Computed values

r²SCAN run on Zn3BeS4 [I-42m] finished: phonon free energy at 50 K = 48 meV atom⁻¹, phonon free energy at 100 K = 45 meV atom⁻¹, phonon free energy at 200 K = 32 meV atom⁻¹, phonon free energy at 298 K = 10 meV atom⁻¹, phonon free energy at 600 K = -97 meV atom⁻¹, phonon free energy at 1000 K = -297 meV atom⁻¹
r²SCAN run on Ge3O4 [P42/mbc] finished: phonon free energy at 50 K = 65 meV atom⁻¹, phonon free energy at 100 K = 63 meV atom⁻¹, phonon free energy at 200 K = 54 meV atom⁻¹, phonon free energy at 298 K = 37 meV atom⁻¹, phonon free energy at 600 K = -51 meV atom⁻¹, phonon free energy at 1000 K = -224 meV atom⁻¹
r2SCAN+U run on NiTi2O2(PO4)2 [P2_1/c] finished: phonon free energy at 50 K = 90 meV atom⁻¹, phonon free energy at 100 K = 89 meV atom⁻¹, phonon free energy at 200 K = 83 meV atom⁻¹, phonon free energy at 298 K = 70 meV atom⁻¹, phonon free energy at 600 K = 0.0 meV atom⁻¹, phonon free energy at 1000 K = -144 meV atom⁻¹
r2SCAN+rVV10 run on InSbS3 [Pnma] finished: phonon free energy at 50 K = 33 meV atom⁻¹, phonon free energy at 100 K = 29 meV atom⁻¹, phonon free energy at 200 K = 9 meV atom⁻¹, phonon free energy at 298 K = -21 meV atom⁻¹, phonon free energy at 600 K = -155 meV atom⁻¹, phonon free energy at 1000 K = -392 meV atom⁻¹